ωB97M-V//r2SCAN+rVV10 predicts that the reaction Ge2H6 → GeH2(GeH3)* + H* on non-crystalline HfO$_{2}$ with 6.7 surface OH groups per square nanometer (simulation cell cross-section 1.19 nm²) (remark: r2SCAN+rVV10 missed its lab check on barriers; one patch of a glass that a learned potential made; other bonds change too) has an E$_{a}$ from the adsorbed state of 1.53 eV and an E$_{TS}$ relative to the separated reactants of 0.85 eV.

transition-state theory on r2SCAN+rVV10 gives the reaction RuCpEt(CO)2 → Ru(C5H5)Et(CO)* + CO* (RuCpEt(CO)2 = dicarbonyl(cyclopentadienyl)(ethyl)ruthenium) at a full inhibitor layer of aniline (bound by aniline → C6H6N* + ½ H2; 4.5 per nm²) on bare TiN(100) (1.78 nm² cell, gas at 10 Pa) (remark: not checked against measurements; from a constrained structure, not a true saddle; with estimated vibrations) an Arrhenius activation energy for reaction from the adsorbed state (250 °C) of 3.55 eV, a log10 A (s⁻¹), reaction from the adsorbed state, 250 °C of 12.0, a log10 of the forward rate constant from the adsorbed state (s⁻¹) at 250 °C of -22.2 and a log10 of the reactive sticking probability at 250 °C of -36.4.